| Crystal | Space group | Case | Functional | Remark | Result |
|---|---|---|---|---|---|
| nitrogen substituting for oxygen together with added fluorine near the amorphous Al2O3/amorphous InGaZnO4 interface | - | depth in a-InGaZnO4 = 0.2 Å, relative to interface 1 | TASK | one site in one model; a metastable level in HSE06; the glass itself may hold the carrier; includes a wider rearrangement of the stack; its depth differs with its charge; the same calculation in HSE06 missed its lab check | +4/+3 trap level above the valence band edge of amorphous InGaZnO4 2.27 eV; +3/+2 trap level above the valence band edge of amorphous InGaZnO4 1.57 eV |
| Al-substituted rutile TiO2 (16-f.u. supercell, 2 Al_Ti, 1 oxygen vacancy) | - | lowest arrangement found, (110) film strained 50% of the way to the lattice of SnO2, space group Cm, the ideal rutile cell's axes a ≤ b, single domain at 0 K and fixed strain | r2SCAN+rVV10 with PBEsol's Born charges and ε∞ | this method missed its lab check; the rutile cell can't hold a distortion that may lower it; for one orientation of the dopants; the cell is polar, so this may be a frozen ferroelectric's response; undoped rutile TiO2 comes out much too soft | mean static relative permittivity 118; static relative permittivity along the film normal 44.0; static relative permittivity along the a axis 115; zero-frequency dielectric constant for E ∥ b 115; static permittivity parallel to the c axis 126 |
| an isolated pair of neutral B and Ag atoms | - | lowest electronic state found, spin-unrestricted | scalar-relativistic r2SCAN | - | expectation value of S² at a separation of 1.5 Å 0.00; expectation value of S² at a separation of 1.6 Å 0.00; expectation value of S² at a separation of 1.8 Å 0.00 |
| nickel monosilicide (NiSi) | Pnma, #62 | Ge_{Ni} | RPBE + defect scattering theory | not checked against measurements | orientationally averaged specific residual resistivity (dilute limit) 19.5 μΩ cm per at.% |
| amorphous indium gallium oxide with an atomic In:Ga ratio of 3:1 | - | O atom (bonded to 3 In and 1 Ga at 1.90 to 2.35 Å), sample 3, generated by quenching, no defect introduced | r2SCAN with semicore states | such values missed their lab check; a learned potential made the glass | ¹⁷O quadrupole coupling C_Q (eQV_zz/h) -3.11 MHz |
| Σ17 (334)[1-10] symmetric tilt grain boundary in bcc Ta | - | - | LAK + Landauer transport | the same calculation in r2SCAN missed its lab check; may include another fault beside the boundary; a lower structure may exist | area-specific resistance 0.714 fΩ m²; mean electron reflectance 53.8 %; Landauer–Büttiker conductance per unit area 0.7537 ×10¹⁵ S/m² |
| the gas-phase dissociative ionization e⁻ + CH3CHF → C2H3F⁺ + H + 2 e⁻ | - | parent molecule: 1-fluoroethyl radical | ωB97M-V//ωB97X-D3(BJ) | not checked against measurements | Eth (thermochemical, 0 K) 11.62 eV |
| amorphous In-Ga-Zn oxide (In:Ga:Zn = 2:1:1) | - | O atom (neighbours In at 2.05 Å (which has 5 O), In at 2.10 Å (5 O), In at 2.12 Å (4 O); 2.32 Å from the defect) at an O vacancy (charge +1; the missing O was bonded to 3 In; nearest metals In at 1.8 Å, In at 2.1 Å, In at 2.3 Å, In at 3.1 Å and Ga at 3.3 Å) | r2SCAN | a learned potential made the glass; it may ionize in a larger cell; this form is never the stable one in HSE06 | site-projected s spin magnetisation (PAW sphere) 0.010 electrons; spin-up minus spin-down p occupancy of the atom's PAW sphere 0.032 electrons |
| NH3 on clean 4H-SiC(11-20) | - | non-dissociative adsorption, θ = 0.93 nm⁻² | r2SCAN+rVV10 | - | shortest N-Si bond length between adsorbate and surface 1.87 Å; maximum change in N–H bond length upon adsorption 0.033 Å |
| gas-phase reaction Rh(iPr-amd)(C2H4)2 + NH3 → Rh(NH2)(C2H4)2 + HiPr-amd | - | iPr-amd: N,N'-diisopropylacetamidinato | transition-state theory on r2SCAN-D4//PBE0-D3(BJ) | not checked against measurements; the saddle lies below the separated products; the barrier from the reactants' complex may be much higher | decadic logarithm of the rate per molecule (s⁻¹) at T = 200 °C with 100 Pa of the co-reactant -2.5; decadic logarithm of the rate per molecule (s⁻¹) at T = 300 °C with 100 Pa of the co-reactant -0.4; decadic logarithm of the rate per molecule (s⁻¹) at T = 400 °C with 100 Pa of the co-reactant 1.1 |
| Al(C2H5)2I adsorbed on Al-terminated Al3Ta(110) | - | - | RPBE//rev-vdW-DF2 | the same calculation in rev-vdW-DF2 missed its lab check; some starts fell apart, so it may be short-lived | E_ads (negative if bound) -0.58 eV; formation energy relative to Al(s), CH4(g), HI(g) and H2(g) 1.64 eV |
| the reaction SiOH* → OH* + Si* on W(110) | - | - | r2SCAN+rVV10//rev-vdW-DF2 | the same calculation in rev-vdW-DF2 missed its lab check | barrier height from the adsorbed reactant to the transition state 0.96 eV |